## Si, rhenium at an interstitial site (Re_i), charge 0, spin 1/2, about D2 symmetry, nucleus: Si with 4 Si at 2.36 Å, 6.08 Å from the atom with the most spin, mean of 8 alike
PBEsol on HSE06 geometries results
remark: not a gapped ground state in this method; sensitive to the k-mesh; the isotropic part lacks core polarization
A_iso(²⁹Si): -7.97 MHz
anisotropic part b of the silicon-29 hyperfine interaction (where A∥ = a + 2b): -0.39 MHz